Simulation summary

Crystal; Case; Method; Remark; Mean bond distance between the selenium atom and its first neighbours [angstrom]; off-site displacement of the selenium atom [angstrom]; Average distance from the original host atom to its nearest neighbors before substitution [angstrom]
zinc-blende SiC (3C, F-43m) with 3.12% Se substitution on the C sublattice (1.5×10²¹ dopants/cm³); periodic array of neutral dopants, at the undoped r2SCAN lattice, site symmetry -43m; r2SCAN; not checked against measurements; 2.253; 0.00; 1.887